We ran r²SCAN+rVV10 on monoclinic NbSe2Br2 (#12) (at a temperature of 300 K) and found that its median speed (heat carriers along the best direction) is 2.1 km/s and its median lifetime (heat carriers along the best direction) is 18 ps.

When monoclinic AgAuTeS3 (#11) (at a temperature of 300 K) is calculated with r²SCAN, the median speed (heat carriers along the worst direction) is 1.0 km/s and the median lifetime (heat carriers along the worst direction) is 30 ps.

When trigonal Na2PtC2 (#164) (at a temperature of 600 K) is calculated with r²SCAN, the median speed (heat carriers along the worst direction) is 1.3 km/s and the median lifetime (heat carriers along the worst direction) is 7.5 ps.

We ran r²SCAN on triclinic ZnP (#2) (at a temperature of 300 K) and found that its median speed (heat carriers along the best direction) is 2.4 km/s and its median lifetime (heat carriers along the best direction) is 16 ps.

When monoclinic CrTeSe4 (#12) (at a temperature of 600 K) is calculated with r²SCAN+rVV10, the median speed (heat carriers along the best direction) is 1.9 km/s and the median lifetime (heat carriers along the best direction) is 8.0 ps.

When monoclinic BaCo3O6 (#12) (at a temperature of 600 K) is calculated with r²SCAN+U, the median speed (heat carriers along the worst direction) is 3.0 km/s and the median lifetime (heat carriers along the worst direction) is 9.1 ps.

We ran r²SCAN on stillwellite-type barium borophosphate (at a temperature of 600 K) and found that its median speed (heat carriers along the best direction) is 2.7 km/s and its median lifetime (heat carriers along the best direction) is 0.54 ps.

When tetragonal BaNb7O9 (#123) (at a temperature of 300 K) is calculated with r²SCAN, the median speed (heat carriers along the best direction) is 2.1 km/s and the median lifetime (heat carriers along the best direction) is 9.8 ps.

When monoclinic AuO (#15) (at a temperature of 300 K) is calculated with r²SCAN, the median speed (heat carriers along the worst direction) is 0.99 km/s and the median lifetime (heat carriers along the worst direction) is 29 ps.

When 1T-zirconium(IV) telluride (at a temperature of 600 K) is calculated with r²SCAN+rVV10, the median speed (heat carriers along the best direction) is 1.5 km/s and the median lifetime (heat carriers along the best direction) is 8.7 ps.

We ran r²SCAN on tetragonal RbLiZn2O3 (#136) (at a temperature of 300 K) and found that its median speed (heat carriers along the best direction) is 1.6 km/s and its median lifetime (heat carriers along the best direction) is 6.8 ps.

When hexagonal CsYbS2 (#194) (at a temperature of 300 K) is calculated with r²SCAN+rVV10, the median speed (heat carriers along the best direction) is 1.2 km/s and the median lifetime (heat carriers along the best direction) is 20 ps.

When BiCrSe3 (P21/m) (at 300 K) is calculated with r²SCAN+rVV10, the median speed (heat carriers along the worst direction) is 1.1 km/s and the median lifetime (heat carriers along the worst direction) is 140 ps.

We ran r²SCAN on TlV3O8 (P21/m) (at 300 K) and found that its median speed (heat carriers along the best direction) is 1.7 km/s and its median lifetime (heat carriers along the best direction) is 1.2 ps.

We ran r²SCAN+rVV10 on AuAlSe2 (Ibam) (at 300 K) and found that its median speed (heat carriers along the worst direction) is 0.89 km/s and its median lifetime (heat carriers along the worst direction) is 41 ps.

When NiScF5 (C2/c) (at 300 K) is calculated with r²SCAN+U, the median speed (heat carriers along the worst direction) is 2.0 km/s and the median lifetime (heat carriers along the worst direction) is 1.4 ps.